Computed values

YbAlB4 (Cmmm, #65) / r2SCAN meta-GGA / formation energy from the elements -0.50 eV atom⁻¹
Tm2HgSe4 (Fd-3m, #227) / r2SCAN+rVV10 / formation energy from the elements -1.61 eV atom⁻¹
Sr2CoPtN (P4/mmm, #123) / r2SCAN meta-GGA / formation energy from the elements -0.67 eV atom⁻¹
Bi2FeSnO6 (P2_1/c, #14) / r2SCAN+U / formation energy from the elements -1.54 eV atom⁻¹
Ag2HgMnCl6 (R3, #146) / r2SCAN+U+rVV10 / formation energy from the elements -0.93 eV atom⁻¹
AgSb2 (P-3m1, #164) / r2SCAN+rVV10 / formation energy from the elements 0.12 eV atom⁻¹
Rh3Ga (Pmmn, #59) / r2SCAN meta-GGA / formation energy from the elements -0.31 eV atom⁻¹
UScPo3 (Cmcm, #63) / r2SCAN+rVV10 / formation energy from the elements -0.93 eV atom⁻¹
Pd7Al3 (C2/m, #12) / r2SCAN meta-GGA / formation energy from the elements -0.76 eV atom⁻¹
La2NpTaN6 (P2_1/c, #14) / r2SCAN meta-GGA / formation energy from the elements -1.44 eV atom⁻¹
WCo10B3 (Fm-3m, #225) / r2SCAN meta-GGA / formation energy from the elements -0.10 eV atom⁻¹
Nb2Co2Pd (P4/mbm, #127) / r2SCAN meta-GGA / formation energy from the elements -0.16 eV atom⁻¹
Ti3Rh2Au3 (P-62m) / r2SCAN meta-GGA / formation energy from the elements -0.61 eV atom⁻¹
SnTe (Cmcm, #63) / r2SCAN+rVV10 / formation energy from the elements -0.26 eV atom⁻¹; vs lab value: SnTe (NaCl structure (B1), Fm-3m): formation enthalpy = -61.2 kJ/mol (298 K)
Rb3PuBr7 (Cm) / r2SCAN+U / formation energy from the elements -1.81 eV atom⁻¹
ScRh2Bi (Fm-3m, #225) / r2SCAN meta-GGA / formation energy from the elements -0.57 eV atom⁻¹
K2TlTeS (P2_1/m, #11) / r2SCAN+rVV10 / formation energy from the elements -0.92 eV atom⁻¹
Ca3AuAl3 (C2/m) / r2SCAN meta-GGA / formation energy from the elements -0.44 eV atom⁻¹
C12H12ClNO2S3 (P-1, #2) / r2SCAN+rVV10 / formation energy from the elements -0.15 eV atom⁻¹
CuMg2Cl6 (C2/m, #12) / r2SCAN+U+rVV10 / formation energy from the elements -1.66 eV atom⁻¹
C10H12Br4O (P2_1, #4) / r2SCAN+rVV10 / formation energy from the elements -0.10 eV atom⁻¹
LuNiGe (Pnma, #62) / r2SCAN meta-GGA / formation energy from the elements -0.83 eV atom⁻¹
Y4SnBi2 (I-42d) / r2SCAN+rVV10 / formation energy from the elements -0.95 eV atom⁻¹
Sr2Mg12Ga7 (P-3, #147) / r2SCAN meta-GGA / formation energy from the elements -0.23 eV atom⁻¹